First-principles data

Formula	Space group	Method	K_0 [GPa]
NaYIn₂I₆	No. 146	SevenNet-l3i5 (machine-learned potential)	8